Simulation summary

Cu4Hg2Sn2SeSTe6 [Cm] | HSE06 (remark: doubtful: it includes the strain energy of another functional's geometry) | E_form: -0.3 eV atom⁻¹